Calculated properties

r²SCAN gives SrCa5Au6 [Cmmm] a colour CIELAB (L*) of 69, a colour CIELAB (a*) of 22, a colour CIELAB (b*) of -2 and a colour CIELAB (C*) of 22. r²SCAN predicts that Au3Cu8Sc [P3m1] has a plasma frequency of 4.27 eV, a rms Fermi velocity of 5.36 ×10⁵ m/s, a resistivity times mean free path of 16.2 ×10⁻¹⁶ Ω m², a lowest plasma frequency of 4.02 eV, a highest plasma frequency of 4.73 eV and a resistivity times mean free path along best axis of 14.5 ×10⁻¹⁶ Ω m². r²SCAN predicts that ZnRu6Si5 [Immm] has a permittivity at 633 nm (ε1) of 8.1 and a permittivity at 633 nm (ε2) of 7.2. r²SCAN predicts that Ir2PdO6 [P321] has a hole mass (in the ab plane) of 2.9 m_e and a hole mass (along c) of 2.8 m_e.